DFT results

r2SCAN+SOC predicts that Cu4 Pd3 Pt1 [Im-3m] has a volume of 13.3 Å^3/atom. PET-MAD-S 1.6 (machine-learned potential) gives Ca2Nb2SnGe [Cmcm] a volume of 23.6 Å^3/atom. PBEsol gives Ni7 W6 [R-3m] a volume of 12.6 Å^3/atom. PBEsol gives W2MoN3 [P-6m2] a volume of 10.0 Å^3/atom. r²SCAN predicts that Ru2 Si2 Zr1 [I4/mmm] has a volume of 15.5 Å^3/atom. PBEsol gives Mo1 Nb4 Re1 [P2/m] a volume of 16.5 Å^3/atom. EAM (force field) predicts that Co6 Fe1 Ni1 Pd2 [Amm2] has a volume of 12.0 Å^3/atom. PET-OMat-S (machine-learned potential) gives InGa6N4Sb3 [Cm] a volume of 19.0 Å^3/atom. PBEsol predicts that Pd8 Sn1 [I4/mmm] has a volume of 15.0 Å^3/atom. rev-vdW-DF2 predicts that V3SnSe8 [P-3m1] has a volume of 21.7 Å^3/atom. PET-MAD-S 1.6 (machine-learned potential) gives Nb4Au [C2/m] a volume of 18.0 Å^3/atom. r²SCAN predicts that Ru1 Sc5 [P-1] has a volume of 22.2 Å^3/atom. PET-OMAD-S (machine-learned potential) gives C4 Cu4 N4 S1 Se3 [Cm] a volume of 18.5 Å^3/atom. PBEsol predicts that Hf2TaMoSi2 [Pmn21] has a volume of 16.7 Å^3/atom. rev-vdW-DF2 gives Ge1 Se1 Te1 [P3m1] a volume of 25.0 Å^3/atom. r²SCAN predicts that La1 P1 Se1 [Pnma] has a volume of 25.1 Å^3/atom. HSE06 gives Cu2 O3 Si1 [Cmc2_1] a volume of 12.7 Å^3/atom. PBEsol predicts that Ca2 Cl3 Cs2 F1 H2 [Fmmm] has a volume of 24.6 Å^3/atom. r²SCAN predicts that In3 O4 Ta1 [Imm2] has a volume of 18.3 Å^3/atom. SevenNet-0 (machine-learned potential) gives Ir5 Ta3 [Pbam] a volume of 15.7 Å^3/atom. PBEsol gives Si4 Ti1 W2 Zr3 [Amm2] a volume of 16.2 Å^3/atom. r²SCAN predicts that Au1 Co1 Cu1 N1 Ni1 [Pmmm] has a volume of 11.4 Å^3/atom. PBEsol gives Hf3 Mn4 Ta1 [P4/mmm] a volume of 14.8 Å^3/atom. HSE06 predicts that ordered Ga0.2Al0.8Sb [I-4m2] has a volume of 29.3 Å^3/atom.